Computed values

- Ti2WNb2C5 [R3m, no. 160], Sn_Nb defect (site 2 of 2), 1 out of 8: PET-MAD-S 1.6 (machine-learned potential) ΔE_sub 4.83 eV
- MgTi5N6 [C2/m], Bi substituting for Ti (site 1 of 3), 1 in 15: r2SCAN+D3(BJ)-ATM+SOC (remark: doubtful: it includes the strain energy of another functional's geometry) ΔE_sub 9.89 eV
- TaNbVC2 [R3m, no. 160], Si_C defect (next to 3 Ta and 3 V), 1 out of 14: r2SCAN+SOC (remark: doubtful: it includes the strain energy of another functional's geometry) ΔE_sub 3.16 eV
- palmierite-type Ba3Nb2O8, Bi_Nb defect, 1 out of 4: optPBE-vdW ΔE_sub 7.96 eV